gallium(III) nitride (GaN), Pt_Ga center, charge -1, spin 1, about C3v symmetry, nucleus: Ga with 4 N at 1.91 to 1.97 Å, 3.18 Å from the atom with the most spin, mean of 6 alike; HSE06 hybrid DFT (remark: the isotropic part lacks core polarization); gallium-69 hyperfine parameter along the principal axis of weakest coupling -11.6 MHz; intermediate-magnitude principal value of the ⁶⁹Ga hyperfine tensor -13.5 MHz; ⁶⁹Ga principal hyperfine coupling constant (largest in magnitude) -14.7 MHz